Compound; Symmetry; Functional; Mean Bader basin volume (Ti) [Å³]; Mean Bader basin volume (In) [Å³]; Mean Bader basin volume (Sb) [Å³]
Ti5InSb2; I4/mcm; DFT-r2SCAN; 13.1; 25.1; 29.1